Computed values

When MgZnSi2Sb3P in P1 (-0.8% uniaxial strain along [001]) is calculated with DFT (r2SCAN), the energy relative to the unstrained cell is 0.450 meV/atom and the uniaxial stress, positive in tension is -0.683 GPa. We ran GFN1-xTB (tight binding) on cubic BN (+0.8% biaxial strain in the (110) plane) and found that its energy relative to the unstrained cell is 2.321 meV/atom and its mean in-plane stress, positive in tension is 7.812 GPa. We ran DFT-PBEsol on KGaSe2 in No. 15 (+1.6% biaxial strain in the (001) plane) and found that its energy relative to the unstrained cell is 1.163 meV/atom and its mean in-plane stress, positive in tension is 0.379 GPa. We ran AM05 on rock-salt ZrN (+6.75% shear strain between [001] and [110]) (remark: doubtful) and found that its energy relative to the unstrained cell is 18.82 meV/atom. When In3GaAsPSb2 in Cm (-1.5% biaxial strain in the (001) plane) is calculated with DFT (r2SCAN), the energy relative to the unstrained cell is 3.970 meV/atom and the mean in-plane stress, positive in tension is -1.464 GPa. We ran PET-MAD-S 1.6 (machine-learned potential) on YTlSSe in No. 187 (-1.2% uniaxial strain along [0001]) and found that its energy relative to the unstrained cell is 0.738 meV/atom and its uniaxial stress, positive in tension is -0.721 GPa. We ran rigid-ion Morse (force field) on Mg3ZnO4 in No. 156 (-2% uniaxial strain along [0001]) and found that its energy relative to the unstrained cell is 1.753 meV/atom and its uniaxial stress, positive in tension is -2.227 GPa. When Ag2Ga2S3Te in No. 5 (-0.75% biaxial strain in the (010) plane) is calculated with DFT (r2SCAN), the energy relative to the unstrained cell is 0.536 meV/atom and the mean in-plane stress, positive in tension is -0.492 GPa. We ran rVV10 on ScInSb2S6 in No. 160 (+3% biaxial strain in the (0001) plane) and found that its energy relative to the unstrained cell is 14.88 meV/atom and its mean in-plane stress, positive in tension is 3.223 GPa. We ran GFN1-xTB (tight binding) on In2PAs in No. 156 (+1.2% biaxial strain in the (0001) plane) and found that its energy relative to the unstrained cell is 2.464 meV/atom and its mean in-plane stress, positive in tension is 1.213 GPa. When TaNbAs4 in Cm (-3% uniaxial strain along [001]) is calculated with HISS+SOC, the energy relative to the unstrained cell is 15.07 meV/atom and the uniaxial stress, positive in tension is -9.609 GPa. When Rb3CuI2 in No. 71 (+1% biaxial strain in the (001) plane) is calculated with MACE-MPA-0 (machine-learned potential), the energy relative to the unstrained cell is 0.456 meV/atom and the mean in-plane stress, positive in tension is 0.145 GPa. When CsMgAgS2 in Cmme (+3% biaxial strain in the (010) plane) is calculated with r2SCAN+D3(BJ)-ATM+SOC, the energy relative to the unstrained cell is 7.525 meV/atom and the mean in-plane stress, positive in tension is 1.423 GPa. When PbCd2ZnSe4 in No. 6 (+2.4% biaxial strain in the (001) plane, other dimensions held) is calculated with SevenNet-0 (machine-learned potential), the energy relative to the unstrained cell is 8.949 meV/atom and the mean in-plane stress, positive in tension is 1.860 GPa. When MgInAlTe4 in I-4 (+2% uniaxial strain along [100]) is calculated with DFT (r2SCAN), the energy relative to the unstrained cell is 1.091 meV/atom and the uniaxial stress, positive in tension is 0.521 GPa. We ran PET-OMat-S (machine-learned potential) on HgP2 in No. 33 (+1.5% uniaxial strain along [001], other dimensions held) and found that its energy relative to the unstrained cell is 1.346 meV/atom and its uniaxial stress, positive in tension is 1.194 GPa. We ran SOGGA on Ag2CdSiSe3Te in No. 8 (+3% biaxial strain in the (100) plane) and found that its energy relative to the unstrained cell is 10.09 meV/atom and its mean in-plane stress, positive in tension is 2.205 GPa. We ran WC on GeSiC2 in No. 160 (+3.6% shear strain between [1-100] and [0001]) and found that its energy relative to the unstrained cell is 5.072 meV/atom and its shear stress is 3.753 GPa. When AgCuIn2Te4 in No. 121 (+2% biaxial strain in the (001) plane, other dimensions held) is calculated with DFT-PBEsol, the energy relative to the unstrained cell is 7.637 meV/atom and the mean in-plane stress, positive in tension is 1.869 GPa. When Ca3GaO in No. 221 (-0.8% biaxial strain in the (001) plane) is calculated with MACE-MPA-0 (machine-learned potential), the energy relative to the unstrained cell is 0.658 meV/atom and the mean in-plane stress, positive in tension is -0.602 GPa. We ran DFT-PBEsol on GaAl3N4 in No. 12 (-1.5% biaxial strain in the (001) plane, other dimensions held) and found that its energy relative to the unstrained cell is 8.518 meV/atom and its mean in-plane stress, positive in tension is -10.45 GPa. When MoSi2-type Au2Al in I4/mmm (+2% biaxial strain in the (110) plane) is calculated with DFT (LDA) (remark: doubtful), the energy relative to the unstrained cell is 6.585 meV/atom. We ran GFN1-xTB (tight binding) on CuAu-ordered InGaP2 in P-4m2 (+1% uniaxial strain along [001]) and found that its energy relative to the unstrained cell is 0.468 meV/atom and its uniaxial stress, positive in tension is 0.629 GPa. We ran PBEsol+D3(BJ) on Ba2Ag2SeTeF2 in No. 99 (+3% biaxial strain in the (100) plane) and found that its energy relative to the unstrained cell is 11.10 meV/atom and its mean in-plane stress, positive in tension is 2.792 GPa. When α-PbO2-type GeO2 (+5.4% shear strain between [001] and [010]) is calculated with DFT-PBEsol, the energy relative to the unstrained cell is 10.42 meV/atom and the shear stress is 6.666 GPa. We ran PET-OMAD-S (machine-learned potential) on CsAuSe3 in No. 15 (+2.4% shear strain between [001] and [010]) and found that its energy relative to the unstrained cell is 0.252 meV/atom and its shear stress is 0.115 GPa. We ran DFT (r2SCAN) on Na2TlInBr4 in P2/m (+3% uniaxial strain along [100], other dimensions held) and found that its energy relative to the unstrained cell is 2.358 meV/atom and its uniaxial stress, positive in tension is 0.776 GPa. When CaAl2Te4 in P4/nbm (+1% biaxial strain in the (001) plane, other dimensions held) is calculated with DFT-PBEsol, the energy relative to the unstrained cell is 1.216 meV/atom and the mean in-plane stress, positive in tension is 0.628 GPa. When BiSbOS2 in No. 129 (+3% biaxial strain in the (001) plane) is calculated with SevenNet-l3i5+D3(BJ) (machine-learned potential), the energy relative to the unstrained cell is 19.06 meV/atom and the mean in-plane stress, positive in tension is 4.859 GPa. When InAl3N4 in No. 156 (+1.6% biaxial strain in the (0001) plane) is calculated with DFT (r2SCAN), the energy relative to the unstrained cell is 6.901 meV/atom and the mean in-plane stress, positive in tension is 5.931 GPa. When CdZnTe2 in No. 25 (-2% biaxial strain in the (001) plane) is calculated with DFT (r2SCAN), the energy relative to the unstrained cell is 4.298 meV/atom and the mean in-plane stress, positive in tension is -1.107 GPa. We ran DFT (LDA) on LiMgH3 in R3c (+1.5% shear strain between [11-20] and [1-100]) and found that its energy relative to the unstrained cell is 0.219 meV/atom and its shear stress is 0.523 GPa.